Relaxed structures from a DFT study of the aqueous cleavage of the Mo-N bond of MoO2(OH)-NHMoO2OH (a cluster model of the oxidised surface of a nitride of Mo) by F⁻; 3 further explicit waters

They can include metastable forms and fragments. Learned potentials proposed many of the starting structures.

The reactants' complex (1 F, 9 H, 2 Mo, 1 N and 9 O atoms, charge -1, singlet), relaxed in B3LYP-D4 in a continuum of water:
22
pbc="F F F"
O 2.102 2.631 2.325
Mo 1.153 1.499 1.436
O 2.18 0.439 0.485
O 0.191 0.533 2.531
N -0.04 2.49 0.23
Mo -1.212 1.764 -1.163
O -2.302 2.992 -1.683
O -0.228 1.221 -2.513
O -2.071 0.394 -0.488
F 0.517 -2.563 -1.663
O 1.652 -0.465 -1.888
O -1.321 -2.061 -0.148
O -0.361 -2.074 2.223
H 1.896 -0.152 -0.956
H 0.01 3.515 0.285
H -0.535 -2.287 -0.806
H 0.943 0.187 -2.205
H 1.165 -1.421 -1.793
H -0.953 -2.095 0.812
H -1.612 -1.102 -0.313
H -1.014 -2.329 2.893
H -0.159 -1.116 2.398

The products' complex (1 F, 9 H, 2 Mo, 1 N and 9 O atoms, charge -1, singlet), relaxed in B3LYP-D4 in a continuum of water:
22
pbc="F F F"
O 0.302 -2.952 -0.919
Mo 0.619 -2.191 0.6
O 1.4 -3.284 1.674
O -0.842 -1.59 1.302
N 1.895 -0.543 0.234
Mo -0.216 2.36 1.807
O 1.227 1.465 2.151
O -1.49 1.75 2.789
O -0.643 2.131 0.136
F 0.069 4.201 2.166
O -2.453 0.014 -0.369
O -1.106 -1.032 -2.571
O 0.799 0.923 -1.946
H -1.931 0.834 -0.25
H 1.602 -0.046 -0.641
H -2.022 -0.608 0.256
H -0.658 -1.786 -2.141
H 0.153 0.253 -2.275
H 1.816 0.151 1.004
H -1.686 -0.674 -1.855
H 0.287 1.442 -1.29
H 2.879 -0.819 0.14

An intermediate (1 F, 9 H, 2 Mo, 1 N and 9 O atoms, charge -1, singlet), relaxed in B3LYP-D4 in a continuum of water:
22
pbc="F F F"
O 1.843 -0.706 -0.427
Mo 1.64 1.017 -0.558
O 2.637 1.632 -1.818
O 2.022 1.793 0.938
N -0.348 1.45 -1.008
Mo -1.981 0.132 -0.269
O -3.609 0.532 -0.56
O -1.669 1.11 1.289
O -1.854 -1.469 0.329
F -1.611 -0.453 -2.131
O 0.606 -1.971 1.729
O 0.34 0.537 2.856
O 0.571 -2.117 -2.55
H -0.289 -1.98 1.334
H -0.536 2.394 -0.645
H 1.047 1.022 2.384
H 1.158 -1.62 0.996
H 1.129 -1.722 -1.852
H -0.437 1.497 -2.03
H 0.475 -0.403 2.577
H -0.889 0.91 1.911
H -0.247 -1.586 -2.496

An intermediate (1 F, 9 H, 2 Mo, 1 N and 9 O atoms, charge -1, singlet), relaxed in B3LYP-D4 in a continuum of water:
22
pbc="F F F"
O 1.227 0.653 -1.435
Mo 0.089 1.787 -0.745
O -0.029 3.181 -1.753
O 0.545 2.261 0.859
N -1.711 0.85 -0.67
Mo -1.887 -1.429 0.157
O -3.154 -0.9 1.168
O -0.409 -0.926 1.185
O -1.884 -3.139 0.294
F -2.853 -1.432 -1.54
O -0.198 -1.724 -1.476
O 2.507 1.1 2.436
O 2.179 -0.997 0.675
H 0.402 -0.955 -1.603
H -2.352 1.365 -0.055
H 1.834 1.6 1.919
H -0.575 -1.912 -2.35
H 2.088 -0.469 -0.144
H -2.153 0.834 -1.595
H 3.322 1.618 2.356
H 0.568 -1.04 0.969
H 2.44 -0.326 1.35

The products' complex (1 F, 9 H, 2 Mo, 1 N and 9 O atoms, charge -1, singlet), relaxed in B3LYP-D4 in a continuum of water:
22
pbc="F F F"
O 1.471 -2.372 -1.833
Mo 1.156 -1.576 -0.329
O 2.029 -2.477 0.864
O -0.547 -1.848 0.008
N 3.029 -0.29 -0.676
Mo -2.467 1.781 0.384
O -1.026 1.813 1.363
O -2.098 1.05 -1.154
O -2.774 3.441 0.016
F -4.193 1.452 1.187
O 1.05 0.132 1.27
O 0.459 0.321 -1.447
O -2.502 -0.509 1.173
H 1.077 -0.248 2.161
H 3.008 0.221 -1.562
H 0.26 0.738 1.264
H 0.662 0.31 -2.395
H -3.327 -0.966 0.947
H 3.147 0.402 0.068
H -0.51 0.542 -1.372
H -1.773 -1.044 0.747
H 3.869 -0.874 -0.687

The reactants' complex (1 F, 9 H, 2 Mo, 1 N and 9 O atoms, charge -1, singlet), relaxed in B3LYP-D4 in a continuum of water:
22
pbc="F F F"
O 2.582 -0.608 0.826
Mo 1.559 0.82 0.476
O 1.783 1.89 1.802
O 2.302 1.588 -0.872
N -0.42 1.703 -0.068
Mo -1.342 1.206 -1.877
O -2.288 -0.256 -1.812
O -2.445 2.52 -2.058
O -0.281 1.25 -3.241
F 2.063 -2.149 2.567
O 0.531 -0.605 -1.168
O -0.015 -0.375 1.702
O -2.027 -1.681 0.54
H 0.167 -1.441 -0.833
H -1.089 1.526 0.69
H 2.348 -1.503 1.804
H 1.13 -0.841 -1.896
H -1.799 -2.601 0.331
H -0.273 2.72 -0.061
H 0.445 -1.05 2.235
H -0.759 -0.866 1.245
H -2.171 -1.245 -0.332

A reactant or product on its own (3 H, 2 Mo, 1 N and 6 O atoms, singlet), relaxed in B3LYP-D4 in a continuum of water:
12
pbc="F F F"
O 0.164 -0.481 -2.992
Mo 0.051 0.493 -1.607
O 1.577 1.134 -1.212
O -1.147 1.915 -1.856
N -0.518 -0.642 -0.127
Mo -0.017 -0.482 1.75
O 0.111 1.175 2.108
O -1.243 -1.191 2.688
O 1.59 -1.389 2.093
H -1.884 1.821 -2.487
H -1.121 -1.439 -0.374
H 2.438 -0.914 2.017
